First-principles data

ZB gallium(III) arsenide, S_As-V_Ga associate, lowest formation energy configuration for each q by DFT (r2SCAN) (remark: the spin is unsure) → relaxation volume in charge state 0 -15.1 Å3, strain derivative of the formation energy in charge state 0 under tensile biaxial strain in the (001) plane 78 meV/%, strain derivative of the defect formation energy for uniaxial stress along [110] (tensile strain positive), charge state 0, minimum over defect orientations 7 meV/%, dE_f/dε for uniaxial stress ∥ [110] (ε > 0 in tension, q = 0, max. over orientations) 70 meV/%
the reaction CH2CH(O)CCH* → CHCCH(CH)O* + H* on Rh(100) by RPBE//rev-vdW-DF2 (remark: not checked against measurements) → reaction energy with each species adsorbed separately 0.08 eV
MgO [Fm-3m], Ni on Mg's site, charge +1, spin 1/2, about D4h symmetry, nucleus: O with 1 Ni at 1.95 Å and 5 Mg at 2.11 to 2.31 Å, 1.95 Å from the atom with the most spin, mean of 4 alike by r2SCAN on HSE06 geometries (remark: in a test radical the isotropic part was over 25% off the all-electron value) → ¹⁷O A_iso -8.30 MHz, ¹⁷O anisotropic hfi parameter (A∥ − a)/2 2.02 MHz
α-quartz silicon dioxide, V_O-V_O associate, μ_tot(q = 0) = 0 μB, μ_tot(q = -1) = 1 μB, q = 0 in a metastable atomic configuration by DD-r2SCAN (remark: such values missed their lab check) → Eem for electron capture at q = 0 (vertical, if radiative) 0.46 eV, vertical optical transition energy for electron ionization at q = -1 3.31 eV, vertical luminescence energy for valence-band hole capture, initial defect charge -1 7.27 eV, vertical excitation energy from the VBM to the defect level, initial charge state 0 10.12 eV
wurtzite aluminium nitride [P63mc, #186], Ga_Al-V_Al associate, charge -2, spin 1/2, about Cs symmetry, nucleus: Ga with 4 N at 1.91 to 1.95 Å, part of the defect, 1.92 Å from the atom with the most spin by r2SCAN on HSE06 geometries (remark: the isotropic part lacks core polarization; in a test radical the isotropic part was over 25% off the all-electron value) → isotropic hf interaction constant a of ⁶⁹Ga -92.1 MHz, anisotropic part (A∥ − a_iso)/2 of the ⁶⁹Ga hyperfine interaction 3.19 MHz
S-covered Au(100) at a coverage of 8.9 S atoms/nm², starting from the clean surface, reaction S(g) → S(surface), 1.34 nm² surface cell by rev-vdW-DF2//r2SCAN+rVV10 (remark: r2SCAN+rVV10 missed its lab check; a rebuilt layer, which a real surface needn't reach) → mean energy of reaction for building up this coverage from zero -3.46 eV
dipalladium silicide [P-62m, #189], interstitial boron diffusion, highest TS for 3D diffusion, B coordination: 4 Pd + 2 Si, off-lattice host Si by DFT (r2SCAN) → minimum B-Pd distance 2.00 Å, minimum B-Si distance 2.06 Å, distance from B to the nearest ideal Si lattice site (vacant) 1.36 Å, B hop length 2.25 Å
amorphous In-Ga-Zn oxide (In:Ga:Zn = 5:1:3), 11 O atoms (those within 4 Å of the defect) at an O vacancy (charge +2; the missing O was bonded to 1 In and 3 Zn; nearest metals Zn at 2.2 Å, In at 2.2 Å, Zn at 2.3 Å, Zn at 2.3 Å and In at 2.8 Å) by DFT (r2SCAN) (remark: not checked against measurements; a learned potential made the glass; without the cell's charged background, about 0.2 eV higher per unit of positive charge) → mean O 1s binding energy shift in the initial-state approximation, relative to the same atoms without the defect 0.31 eV
4H-carborundum [P63mc, #186], C_Si-Cl_C associate, hexagonal (h) C site and quasicubic (k) Si site, spin moment 1 μB (q = +2) and 0 μB (q = +1), metastable at q = +2 by r2SCAN + one-dimensional multiphonon theory with HSE06 coupling (remark: such values missed their lab check badly, and real capture can be far faster) → direct non-radiative multiphonon capture cross-section for holes at 300 K, defect initially in charge state +1 3e-21 cm²
C [Fd-3m], Sc on C's site, charge 0, spin 1/2, about Cs symmetry, nucleus: C with 4 C at 1.46 to 1.56 Å, 1.46 Å from the atom with the most spin, mean of 2 alike by r2SCAN on HSE06 geometries (remark: in a test radical the isotropic part was over 25% off the all-electron value) → A_iso(¹³C) -5.16 MHz, dipolar ¹³C hyperfine coupling constant T (A∥ = a_iso + 2T) 1.07 MHz
gaseous Ga(vinyl)3, name: trivinylgallium by binary-encounter-Bethe (BEB) theory on G0W0 levels//ωB97X-D3(BJ) (remark: not checked against measurements) → E(σ_max) for electron-impact ionization 72 eV
the reaction SiHF3* → SiHF2* + F* on Si-terminated HfSi(210) (axes b < c < a) by harmonic transition-state theory on optB88-vdW//rev-vdW-DF2 (remark: the same calculation in rev-vdW-DF2 missed its lab check on barriers) → log10 of the forward rate constant in s⁻¹ at 200 °C 10.8, log10 of the forward rate constant in s⁻¹ at 300 °C 11.1, log10 of the forward rate constant in s⁻¹ at 400 °C 11.4, common logarithm of the rate constant of the back reaction in s⁻¹ per site, at 300 °C and unit coverages 8.2, log10 of the reaction probability per incident gas molecule at 300 °C 0.0